Calculated properties

HSE06 run on Mg2TaPt3 in P4/mmm (remark: doubtful: it includes the strain energy of another functional's geometry) finished: formation energy = -0.89 eV per atom
MACE-MPA-0 (machine-learned potential) run on Nb5Mn4Ru in P4/mmm finished: formation energy = -0.16 eV per atom
MACE-MPA-0 (machine-learned potential) run on Co5Al6 in Immm, no. 71 finished: formation energy = -0.55 eV per atom
PBEsol run on Y2S3 in Pnma finished: formation energy = -2.19 eV per atom [experimental value: Y2S3 (P21/m): formation enthalpy = -2.446 eV/atom (298 K)]
MACE-MPA-0 (machine-learned potential) run on Ga5P4As in I-4m2 finished: formation energy = -0.41 eV per atom
PBEsol run on CsTlO2 in R-3m, no. 166 finished: formation energy = -1.03 eV per atom
r²SCAN run on Zr5Zn4Ga in P4/mmm, no. 123 (remark: doubtful: it includes the strain energy of another functional's geometry) finished: formation energy = -0.34 eV per atom
r²SCAN run on AlIn2Ga5As7Sb in Pm, no. 6 finished: formation energy = -0.38 eV per atom
HSE06 run on BaMgO2 in P3121 finished: formation energy = -2.63 eV per atom
SevenNet-0 (machine-learned potential) run on PtTa2Se6 in C2/m, no. 12 (remark: doubtful: it includes the strain energy of another functional's geometry) finished: formation energy = -0.70 eV per atom
PET-MAD-S 1.6 (machine-learned potential) run on Cd8S6TeSe in Pm, no. 6 finished: formation energy = -0.77 eV per atom
PBEsol run on ZrRu2SiGe in I4mm, no. 107 finished: formation energy = -0.65 eV per atom
rev-vdW-DF2 run on Ti2Sn3S4Se6 in Cm, no. 8, nanosheet, number of layers: 1 (remark: doubtful: it includes the strain energy of another functional's geometry) finished: formation energy = -0.64 eV per atom
r²SCAN run on PdAu3Sn6 in P21/c finished: formation energy = -0.14 eV per atom
MS0 run on K4Hf3TiS8 in R-3m, no. 166 (remark: doubtful: it includes the strain energy of another functional's geometry) finished: formation energy = -1.54 eV per atom
r2SCAN+SOC run on ordered Ga0.5Al0.5Sb in C222, no. 21 (remark: doubtful: it includes the strain energy of another functional's geometry) finished: formation energy = 0.08 eV per atom